Computed values

Compound & Space group & System & Functional & Remark & A$_{iso}$(¹H) [MHz] & ¹H anisotropic hyperfine constant b (A∥ = a + 2b) [MHz] & ∫(ρ↑ − ρ↓) dV over the atom's Voronoi cell [electrons] \\
\hline
monoclinic HfO2 & P21/c & Ba on Hf's site next to interstitial H, charge 0, spin 1/2, about C1 symmetry, nucleus: H with 1 O at 0.97 Å, 1 Hf at 2.37 Å and 1 Ba at 2.95 Å, part of the defect, 5.6 Å from the atom with the most spin & PBEsol on HSE06 geometries & this charge is never the stable one & 0.01 & 0.67 & 0.000 \\
zinc-blende GaAs & - & N replacing As adjacent to a H interstitial defect (N$_\text{As}$–H$_\text{i}$), charge 0, spin 1/2, about C3v symmetry, nucleus: H with 1 N at 1.04 Å, part of the defect, 2.19 Å from the atom with the most spin & DD-PBE0 on HSE06 geometries & - & -19.1 & 19.7 & 0.184 \\